Simulation summary

crystal & space group & method & result \\
\hline
DyHg$_3$ & P6$_3$/mmc & r²SCAN & states at Fermi level with spin-orbit coupling 0.49 per eV per atom \\
K2GeO2S & C2/m & r²SCAN & mean Bader basin volume (K) 21.3 Å³; mean Bader basin volume (Ge) 10.1 Å³; mean Bader basin volume (O) 19.5 Å³; mean Bader basin volume (S) 37.3 Å³ \\
LaGaAl$_2$ & Ama2 & r²SCAN & states at the Fermi level 0.32 per eV per atom \\
Zr$_2$Nb$_3$Ru & P6$_3$/mmc & r²SCAN & volume 19.3 Å³/atom \\
C18H16ClNO & P21 & r2SCAN+rVV10 & quadrupole coupling size (N) 6.73 MHz; highest NQR line (N) 6.18 MHz; field gradient Vzz (Cl) 34.9 ×10²¹ V/m²; field gradient's asymmetry (Cl) 0.09; quadrupole coupling size (Cl) 69.0 MHz; highest NQR line (Cl) 34.6 MHz \\
Ba$_5$LaS$_6$ & C2/m & r2SCAN+rVV10 & mean Bader charge (Ba) 1.40 e; mean Bader charge (La) 1.86 e; mean Bader charge (S) -1.47 e \\
CrI$_2$Cl & C2/m & r2SCAN+U+rVV10 shifted to the HSE06 gap & calculated onset above band gap 0.45 eV; onset of direct absorption at 10 per μm 2.48 eV; direct absorption at 589 nm 0.25 per μm; efficiency of an ideal solar cell 0.5 μm thick by direct absorption 14.8 % \\
CsRbAu2ZrTe4 & P2 & r2SCAN+rVV10 & distance to the next valence band 0.40 eV \\
Nb$_3$Ir$_4$Ga & P4/mmm & r²SCAN & shear modulus 115 GPa; Young's modulus 303 GPa; Poisson ratio 0.31; density 15.1 g/cm³; hydrostatic bulk modulus 271 GPa; universal anisotropy index 0.28 \\
K$_3$Ce$_2$AcS$_6$ & C2/m & r2SCAN+rVV10 & electrons per atom (filled shells, K 3p) 6.0; band centre from the valence band top (filled shells, K 3p) -14.38 eV; electrons per atom (filled shells, Ce 5d) 1.7; electrons per atom (filled shells, Ce 4f) 1.2; band centre from the valence band top (filled shells, Ce 4f) -0.25 eV; electrons per atom (filled shells, Ac 6d) 1.8 \\
Ca$_3$AlO & Pm$\bar{3}$m & r²SCAN & mean Bader charge (Ca) 1.33 e; mean Bader charge (Al) -2.40 e; mean Bader charge (O) -1.57 e \\
Zr$_2$Nb$_4$Au$_3$C$_3$ & C2/c & r²SCAN & states at the Fermi level per eV per atom of its element (Zr 4d) 0.67; states at the Fermi level per eV per atom of its element (Nb 4d) 0.91; states at the Fermi level per eV per atom of its element (Au 5d) 0.13; states at the Fermi level per eV per atom of its element (C 2p) 0.12 \\
LaY2Se3 & Immm & r2SCAN+rVV10 & plasma frequency 5.42 eV; rms Fermi velocity 7.17 ×10⁵ m/s; resistivity times mean free path 12.8 ×10⁻¹⁶ Ω m²; lowest plasma frequency 5.04 eV; highest plasma frequency 5.81 eV; resistivity times mean free path along best axis 11.3 ×10⁻¹⁶ Ω m² \\
NiCoSnF6 & P312 & r2SCAN+U shifted to the HSE06 gap & onset of direct absorption at 1 per μm 4.83 eV; calculated onset above band gap 0.26 eV; onset of direct absorption at 10 per μm 5.24 eV; direct absorption at 589 nm 0.00 per μm; efficiency of an ideal solar cell 0.5 μm thick by direct absorption 0.0 % \\
LaNi5Si2 & Immm & r²SCAN & elastic constant (C11) 210 GPa; elastic constant (C12) 100 GPa; elastic constant (C13) 107 GPa; elastic constant (C22) 300 GPa; elastic constant (C23) 68.7 GPa; elastic constant (C33) 245 GPa \\
BaCu$_3$Se$_3$ & Pm$\bar{3}$n & r²SCAN & electrons per atom (filled shells, Ba 5p) 6.0; band centre from the Fermi level (filled shells, Ba 5p) -14.53 eV; electrons per atom (filled shells, Cu 3d) 9.7; band centre from the Fermi level (filled shells, Cu 3d) -2.70 eV; electrons per atom (filled shells, Se 4p) 5.0; band centre from the Fermi level (filled shells, Se 4p) -3.86 eV \\